compound	symmetry	system	theory	density of states within about 0.4 eV of the Fermi level [states/eV per atom]
ordered ScTe₀.₅Se₀.₅	R3m	I incorporated on the Te sublattice, 7.69% I	GGA-PBEsol	0.486